Computed values

the process SeO₂Cl(g) + e⁻ → SeO₂(g) + Cl⁺(g) + 2e⁻ was studied in B2GP-PLYP-D3(BJ)//ωB97X-D3(BJ) (remark: not checked against measurements), where its thermochemical threshold energy at 0 K equals 13.32 eV.

Within r2SCAN+rVV10, a capacitor at V = 0 (film: wurtzite AlN (0001), both electrodes: CoSi₂ (001) with Si termination) (8 cation planes thick, fluorite-type CoSi2 strained to fit the film, abrupt single-domain model, at the interface that the polarization points toward) (remark: not checked against measurements; an electrode reconstructed) is found to have a distance from the film's outermost cations to the electrode's first plane of 2.48 Å, a buckling of the electrode's first plane of 0.10 Å, a Bader charge of the nearer half of the electrode of -5.68 e/nm², a mean Bader charge of the film's outermost N of -2.40 e and a greatest height of the film's N beyond its outermost cations of -0.58 Å.

Dimethylbis(methylcyclopentadienyl)hafnium adsorbed on a full inhibitor layer of aniline (bound by aniline → C6H6N* + ½ H2; 2.0 per nm²) on bare W(110) (1.48 nm² cell) was studied in transition-state theory on rev-vdW-DF2//r2SCAN+rVV10 (remark: not checked against measurements; with estimated vibrations), where its Arrhenius activation energy of molecular desorption (250 °C) equals 0.82 eV, its log10 of the rate constant of molecular desorption in s⁻¹ (150 °C) equals 8.6, its log10 of the rate constant of molecular desorption in s⁻¹ (250 °C) equals 10.5 and its log10 of the rate constant of molecular desorption in s⁻¹ (350 °C) equals 11.7.

Within ωB97M-V//ωB97X-D3(BJ), gaseous MnI(CO) (name: carbonyliodomanganese) is found to have a Mn 3d share of the orbital emptied by vertical ionization of 46 %, a C 2p share of the orbital emptied by vertical ionization of 29 %, a O 2p share of the orbital emptied by vertical ionization of 16 %, a I 5p share of the orbital emptied by vertical ionization of 5 %, a share of the orbital emptied by vertical ionization that lies outside the free atoms' occupied shells of 4 % and a root-mean-square radius of the orbital emptied by vertical ionization of 1.7 Å.

Within ωB97M-V//ωB97X-D3(BJ), an intermediate of the gas-phase ligand exchange ScCl3 + SiH2Cl2 → ScHCl2 + SiHCl3 (singlet, with both the old and the new bonds) (remark: not checked against measurements) is found to have an enthalpy at 298 K relative to the separated reactants of 47.5 kJ/mol.

A nitrogen atom occupying an oxygen lattice site (N(O)) in tetragonal germania (charge 0, 1 unpaired e⁻, defect conc. 1E20/cm³) was studied in r2SCAN + T-matrix and Boltzmann transport (remark: this method missed its lab check; leaves out scattering by the defect's spin or reorientation), where its mean phonon-defect scattering rate from the mass change alone (1.5 THz) equals 0.00011 ns⁻¹, its mean phonon-defect scattering rate from the mass change alone (2 THz) equals 0.00034 ns⁻¹, its mean phonon-defect scattering rate from the mass change alone (3 THz) equals 0.0016 ns⁻¹, its mean phonon-defect scattering rate from the mass change alone (4 THz) equals 0.0044 ns⁻¹, its mean phonon-defect scattering rate from the mass change alone (6 THz) equals 0.034 ns⁻¹ and its mean phonon-defect scattering rate from the mass change alone (8 THz) equals 0.23 ns⁻¹.

Within r2SCAN meta-GGA, the sulfur vacancy (V(S)) in tungstenite (tungsten disulfide) (P6₃/mmc) (2H polytype, at the measured lattice, charge 0, atom: W with 5 S at 2.37 to 2.40 Å, 2.4 Å from the defect) (remark: the vacancy's electrons may be shared out unevenly) is found to have a Bader charge of W (ground state) of 1.15 e and a change in the Bader charge of W (from the perfect crystal) of -0.21 e.

A Si atom (bonded to 4 O at 1.61 to 1.64 Å; 3.3 Å from the defect's centre; 3.0 Å into the amorphous SiO2 from the interface) at interstitial H (charge +1; 4.5 Å into the amorphous SiO2 from the interface) in a stack of SiO₂/Si₀.₇₅Ge₀.₂₅(001) strained to Si was studied in HSE06 ΔSCF (remark: atoms' shifts narrowly missed their lab check; one small model of the interface; the alloy is an ordered stand-in; the frozen core made Si's shifts 12% too large in test molecules), where its core-level Si 2p binding-energy shift (relative to the same atom without the defect) equals 0.66 eV.

An O atom (bonded to 2 In and 1 Ga; to 3 In and 1 Ga without the defect; 1.46 Å from the defect) at interstitial H (charge +1; as a hydroxyl; nearest metals Ga at 2.4 Å, In at 2.7 Å, Ga at 2.8 Å, In at 2.9 Å and In at 3.1 Å) in amorphous oxide of In and Ga in the atomic ratio 1:1 was studied in HSE06 on r2SCAN geometries (remark: such values missed their lab check; a learned potential made the glass; includes a lasting rearrangement of the glass), where its quadrupole coupling C_Q of ¹⁷O equals 2.68 MHz.

the reaction MoO2Br2(g) + 2 NH3(g) → Mo(s) + N2(g) + 2 HBr(g) + 2 H2O(g) was studied in r2SCAN+rVV10//rev-vdW-DF2 (remark: this method missed its lab check, putting depositions too far uphill), where its electronic reaction energy equals 2.45 eV, its reaction free energy with each gas at 1 bar (200 °C) equals 0.94 eV, its reaction free energy with each gas at 1 bar (300 °C) equals 0.67 eV and its reaction free energy with each gas at 1 bar (400 °C) equals 0.41 eV.

Within HSE06-D3(BJ)//r2SCAN+rVV10, the reaction Hf(OCH3)* + F* + CH3OH(g) → Hf(OCH3)2* + HF(g) at a top Hf atom (originally bonded to 6 F) on HfF₄ (amorphous) (lateral cell area of 1.39 nm²) (remark: not checked against measurements; one site of one small amorphous model) is found to have a reaction energy of the ligand's uptake of 0.07 eV.

Within scalar-relativistic CCSD(T), an isolated neutral He–Zr atom pair (lowest unrestricted SCF solution located) (remark: unlike r2SCAN's) is found to have a net number of unpaired spins (2 Å apart) of 2, a net number of unpaired spins (2.2 Å apart) of 2 and a net number of unpaired spins (2.4 Å apart) of 2.

dissociation of adsorbed cyclo[C(CHC)CHCHCHCH] into cyclo[C(CHC)CCHCHCH]* and H* on Ru(0001) was studied in rev-vdW-DF2, where its C-H distance in the transition state (breaking bond) equals 1.68 Å, its magnitude of the transition state's imaginary frequency (rigid slab) equals 846 cm-1, its net Bader charge on the adsorbate in the transition state equals -1.06 e and its zero-point correction to the forward barrier equals -0.20 eV.

Mo(cyclo[CCHCHCHCH]) adsorbed on Si-terminated Mo3Si(110) was studied in rev-vdW-DF2, where its shortest bond from adsorbate Mo to surface Si equals 2.50 Å, its shortest bond from adsorbate Mo to surface Mo equals 2.58 Å, its shortest bond from adsorbate C to surface Si equals 1.91 Å, its longest Mo-C bond length within the adsorbate equals 2.38 Å and its longest C-C bond length within the adsorbate equals 1.45 Å.

The removal of one surface atom as CuCl2(g) on initially clean Cu(111) after adsorption of 4.6 Cl atoms per nm² (lateral cell area of 0.66 nm²) was studied in RPBE//r2SCAN+rVV10 (remark: not checked against measurements; an upper bound), where its removal energy (at the easiest site found, with any ligands taken from the surface) equals 2.88 eV.

the gas-phase EI fragmentation pathway Nb(SH)₃ + e⁻ → [Nb(SH)₂]⁺ + SH + 2e⁻ was studied in B2GP-PLYP-D3(BJ)//ωB97X-D3(BJ) (remark: not checked against measurements; the neutral has a lower form), where its thermochemical threshold energy at 0 K equals 10.80 eV.

An O atom (bonded to 3 In and 1 Zn; 3.81 Å from the defect) at an O vacancy (charge +2; the missing O was bonded to 1 In, 1 Ga and 1 Zn; nearest metals In at 2.3 Å, Zn at 2.4 Å, Ga at 2.8 Å, In at 3.1 Å and Ga at 3.4 Å) in amorphous InGaZnO₄ with a low mass density of 5.24 g cm⁻³ was studied in r2SCAN meta-GGA (remark: such values missed their lab check; a learned potential made the glass), where its quadrupole coupling C_Q of ¹⁷O equals 3.47 MHz and its field-gradient asymmetry η equals 0.14.

Within ωB97M-V//ωB97X-D3(BJ), gaseous SbMe3 (name: trimethylantimony) is found to have a change in the cation's energy on relaxing from the neutral's geometry of -0.52 eV.

Within rev-vdW-DF2, Mo single atom + V_S(top) in free-standing 1H-NbS₂ monolayer (remark: the same calculation in r2SCAN+rVV10 missed its lab check) is found to have a binding energy (at its deepest site, against the free atom, positive if bound) of 5.40 eV, an energy relative to the free atom (at the transition state for passing through) of -3.54 eV, an energy relative to bulk Mo (at its deepest site) of 1.36 eV, an energy relative to bulk Mo (at the transition state for passing through) of 3.22 eV, an energy relative to an adatom on the pristine sheet (at its deepest site) of 0.10 eV and an energy relative to an adatom on the pristine sheet (at the transition state for passing through) of 1.97 eV.

NiH(tmeda)Cl adsorbed on Al/Ni-terminated NiAl(110) (tmeda: tetramethylethylenediamine) was studied in optB88-vdW//rev-vdW-DF2 (remark: the same calculation in rev-vdW-DF2 missed its lab check), where its formation energy (against Ni(s), CH4(g), NH3(g), HCl(g) and H2(g)) equals 2.89 eV.

A Ta atom (bonded to 5 Cl, and to O of the surface) of intact adsorbed TaCl5 on non-crystalline HfO₂ carrying 6.7 OH per nm² of surface (coverage = 0.84/nm2) was studied in r2SCAN+rVV10 (remark: one small patch, and a learned potential made the glass; a bond of the surface opens), where its shortest bond length Ta-Cl equals 2.31 Å, its longest bond length Ta-Cl equals 2.59 Å, its bond length Ta-O (to the surface) equals 1.89 Å and its height above the adsorbate-free surface's top heavy atom equals 1.8 Å.

Within transition-state theory on HSE06-D3(BJ)//r2SCAN+rVV10, the reaction OH* + tBuCOOH → O2CtBu* + H2O (tBuCOOH = pivalic acid) on non-crystalline SiO₂ with 4.1 surface OH groups per square nanometer (1.45 nm² surface unit cell, gas-phase pressure of 10 Pa) (remark: r2SCAN+rVV10 missed its lab check on sticking probabilities; one patch of a glass that a learned potential made; the saddle covers only part of the step; the slab has a lower form) is found to have a Arrhenius activation energy of the reaction from the adsorbed state (250 °C) of 1.24 eV, a log10 of the rate constant of the reaction from the adsorbed state in s⁻¹ (250 °C) of 0.5, a log10 of the reverse rate constant in s⁻¹ (250 °C) of 7.9 and a log10 of the reaction probability per collision (250 °C) of -6.0.

an isolated neutral Cl–Tl atom pair (head-on impact, CM-frame energies, lowest electronic state obtained) was studied in scalar-relativistic r2SCAN (remark: not checked against measurements), where its distance of closest approach (at 300 eV) equals 0.858 Å, its distance of closest approach (at 1000 eV) equals 0.620 Å and its distance of closest approach (at 3000 eV) equals 0.4332 Å.

Within B2GP-PLYP-D3(BJ)//ωB97X-D3(BJ), gas-phase MgI(NH₂) fragmentation yielding MgI and NH₂ (remark: not checked against measurements) is found to have a bond dissociation energy at 0 K of 3.44 eV.

The perfect 0° (screw) dislocation in cubic aluminum phosphide (F4̄3m) (Burgers vector 1/2⟨110⟩, line along ⟨110⟩, core structure: shuffle set, in the middle of a six-membered ring, dipole array with cores 19 Å apart) was studied in r2SCAN meta-GGA (remark: not checked against measurements), where its core energy (core radius b) equals 0.486 eV/Å, its line energy (core and elastic parts) equals 0.878 eV/Å, its prelogarithmic elastic factor equals 0.360 eV/Å and its excess volume per unit length equals 0.2 Å³/Å.

an unsupported (2̄01) nanosheet of 10 cation layers taken from the θ polymorph of Al₂O₃ (C2/m) (indexed with a = 11.8 Å, b = 2.9 Å, c = 5.6 Å, no adsorbates) was studied in r2SCAN+rVV10 (remark: this method missed its lab check), where its change from the bulk in the spacing between cation layers 1 and 2 (counted from the surface, mean of both faces) equals -9.0 %, its change from the bulk in the spacing between cation layers 2 and 3 (counted from the surface, mean of both faces) equals 0.6 %, its change from the bulk in the spacing between cation layers 3 and 4 (counted from the surface, mean of both faces) equals -1.2 %, its change from the bulk in the spacing between cation layers 4 and 5 (counted from the surface, mean of both faces) equals 0.1 % and its change from the bulk in the spacing between cation layers 5 and 6 (counted from the surface, mean of both faces) equals 0.0 %.

Within rev-vdW-DF2, epitaxial Ti strained to the in-plane lattice of Mo(110) (remark: the same calculation in r2SCAN+rVV10 missed its lab check on wetting) is found to have an energy per atom to add monolayer 1 from the unstrained bulk metal (negative if it wets) of -0.54 eV, an energy per atom to add monolayer 2 from the unstrained bulk metal of 0.07 eV, a change in surface energy from the first monolayer, against the bulk metal of -1.22 J/m², a binding energy per atom of the first monolayer against free atoms (positive if bound) of 5.92 eV and an energy per atom to bury the first monolayer under the substrate's top layer of 0.17 eV.

Within r2SCAN meta-GGA, wurtzite GaN co-doped with Be (8.33% of cation sites) and Si (8.33% of cation sites) (0 GPa, Ga₄₀Be₄Si₄N₄₈ quasirandom supercell, single configuration) (remark: the same calculation in HSE06 missed its lab check) is found to have a theoretical band gap (counting any defect levels) of 2.4 eV.

Cl on C's site in C (Fd-3m) (charge -1, 2 unpaired electrons) was studied in DFT (PBEsol) (remark: from a small supercell, whose images affect the defect strongly; the force constants are rough), where its stretching force constant between Cl and C (the 2 nearest C) equals 7.4 eV/Å² and its stretching force constant between Cl and C (the 3rd to 4th nearest C) equals 10.3 eV/Å².

An O atom (bonded to 2 In and 1 Zn; 2.93 Å from the defect) at an O vacancy holding one H (charge -1; as H on metal; the missing O was bonded to 1 In, 1 Ga and 2 Zn; nearest metals Ga at 1.7 Å, Zn at 2.1 Å, In at 2.5 Å, Zn at 2.9 Å and Zn at 3.5 Å) in amorphous oxide with a metal composition of In:Ga:Zn = 4:2:3 was studied in r2SCAN meta-GGA (remark: not checked against measurements; a learned potential made the glass; it may ionize in a larger cell; metals trap two of the electrons, and in HSE06 such forms are almost never as stable as charge +1; without the cell's charged background, about 0.2 eV higher per unit of positive charge; with the core hole its sign may differ), where its initial-state O 1s binding-energy shift (relative to its element's mean in the defect-free film) equals 0.13 eV and its initial-state O 1s binding-energy shift (relative to the same atom without the defect) equals 0.45 eV.

the gas-phase dissociative ionization e⁻ + Si2Br6 → SiBr3SiBr2⁺ + Br + 2 e⁻ (parent molecule: hexabromodisilane) was studied in B2GP-PLYP-D3(BJ)//ωB97X-D3(BJ) (remark: not checked against measurements), where its thermochemical threshold energy at 0 K equals 11.05 eV.

a free-standing (-111) film of 5 cation layers cut from monoclinic (P21/c) ZrO2 (with 6 H2O taken up on each face per 44 Å² cell) was studied in r2SCAN+rVV10 (remark: not checked against measurements), where its change from the bulk in the spacing between cation layers 1 and 2 (counted from the surface, mean of both faces) equals 0.2 % and its change from the bulk in the spacing between cation layers 2 and 3 (counted from the surface, mean of both faces) equals 0.3 %.